Computed values

the fcc Cu Σ13 (431)[-111] symmetric tilt grain boundary containing Mg (1 solute atom per 0.98 nm²) was studied in r²SCAN (remark: this method missed its lab check), where its solute binding energy at the most stable site relative to a substitutional site in bulk Cu, negative if bound equals -0.76 eV.